[PBEsol on HSE06 geometries] monoclinic IGZO (InGaZnO4) (P2/m, monoclinic), Sb_Ga, Ga and Zn ordered in rows, charge +1, spin 1/2, about Cs symmetry, nucleus: Sb with 5 O at 1.94 to 2.15 Å, part of the defect and with the most spin (remark: this charge is never the stable one; the isotropic part lacks core polarization; in a test radical the isotropic part was over 25% off the all-electron value): A_iso(¹²¹Sb) = 8619 MHz, anisotropic ¹²¹Sb hyperfine constant b (A∥ = a + 2b) = 50.5 MHz
[PBEsol on HSE06 geometries] beta-silicon nitride (P63/m, hexagonal), Sb_Si, charge 0, spin 1/2, about Cs symmetry, nucleus: Sb with 4 N at 1.99 to 2.03 Å, part of the defect and with the most spin (remark: this charge is never the stable one; the isotropic part lacks core polarization; in a test radical the isotropic part was over 25% off the all-electron value): A_iso(¹²¹Sb) = 9802 MHz, anisotropic ¹²¹Sb hyperfine constant b (A∥ = a + 2b) = 91.9 MHz
[PBEsol on HSE06 geometries] monoclinic HZO (HfZrO4) (Pc, monoclinic), Sb_Hf, polar orthorhombic phase, Hf and Zr in alternate (001) planes, charge -2, spin 1/2, about C1 symmetry, nucleus: Sb with 5 O at 2.04 to 2.45 Å, part of the defect, 3.32 Å from the atom with the most spin (remark: this charge is never the stable one; a lower, rearranged state exists; the isotropic part lacks core polarization; in a test radical the isotropic part was over 25% off the all-electron value): A_iso(¹²¹Sb) = 256 MHz, anisotropic ¹²¹Sb hyperfine constant b (A∥ = a + 2b) = 41.2 MHz
[r2SCAN on HSE06 geometries] sinoite (disilicon dinitride oxide), Sb_Si, charge 0, spin 1/2, about C1 symmetry, nucleus: Sb with 1 O at 1.98 Å and 3 N at 1.99 to 2.02 Å, part of the defect and with the most spin (remark: the isotropic part lacks core polarization; in a test radical the isotropic part was over 25% off the all-electron value): A_iso(¹²¹Sb) = 8964 MHz, anisotropic ¹²¹Sb hyperfine constant b (A∥ = a + 2b) = 145 MHz